Computed values

(101)-oriented α-cristobalite SiO$_2$ with a single-silanol surface concentration of 4.9 × 10¹⁴ cm⁻², Si atom (in C4H12NSi; bonded to 2 H and N, and to O of the surface) of the adsorbed product of the step O-H* + SiH2(NHtBu)2 → O-SiH2(NHtBu)* + tBuNH2, adsorbed at an areal density of 0.61/nm² / r2SCAN ΔSCF on r2SCAN+rVV10 geometries (remark: its lab check passed, but had no case like this; the product may have lower forms) / Si 2p3/2 BE (vs. E$_{vac}$ of the adsorbate-free surface, one-point calibration to experiment): 107.40 eV / Si 2p3/2 binding energy shift relative to the substrate peak: -1.25 eV / Si 2p3/2 initial-state shift vs. the substrate line: -1.09 eV / final-state term of ΔE$_B$(Si 2p3/2) relative to the substrate peak: -0.16 eV
Si(100)-(2×1):H with H–Si–Si–H dimers, surface Si atom (bonded to 3 Si, and to B of the adsorbate; level with the adsorbate-free surface's top heavy atom) beside the adsorbed product of the step Si-H* + B2H6 → Si-B2H5* + H2, adsorbed at an areal density of 0.85/nm² / PBEsol ΔSCF on r2SCAN+rVV10 geometries (remark: its lab check passed, but had no case like this; the product may have lower forms) / Si 2p3/2 BE (vs. E$_{vac}$ of the adsorbate-free surface, one-point calibration to experiment): 104.01 eV / Si 2p3/2 binding energy shift relative to the substrate peak: 0.02 eV
bare NiSi(010), in the setting Pnma, whose b is the shortest axis, surface Si atom (bonded to 4 Ni and Si, and to C of the adsorbate; 0.1 Å above the adsorbate-free surface's top heavy atom) beside intact adsorbed CF2, coverage 0.89 per nm² / r2SCAN ΔSCF on r2SCAN+rVV10 geometries (remark: its lab check passed, but had no case like this; the thin slab distorts; the surface is metastable, as it has a lower form; at best metastable, as a reacted form is lower; a bond of the surface opens) / Si 2p3/2 core-electron binding energy (CEBE) from E$_F$ on a scale anchored to one measured line: 99.22 eV / Si 2p3/2 binding energy shift relative to the substrate peak: -0.35 eV / Si 2p3/2 initial-state shift vs. the substrate line: -0.38 eV / final-state term of ΔE$_B$(Si 2p3/2) relative to the substrate peak: 0.03 eV
clean Si-Co-Si trilayer-terminated CoSi$_2$(111), surface Si atom (bonded to 2 Co and 2 Si, and to S of the adsorbate; level with the adsorbate-free surface's top heavy atom; one of 2 alike) beside adsorbed atomic S, adsorbed at an areal density of 0.91/nm² / PBEsol ΔSCF on r2SCAN+rVV10 geometries (remark: its lab check passed, but had no case like this; a bond of the surface opens) / Si 2p3/2 core-electron binding energy (CEBE) from E$_F$ on a scale anchored to one measured line: 99.45 eV / Si 2p3/2 binding energy shift relative to the substrate peak: -0.12 eV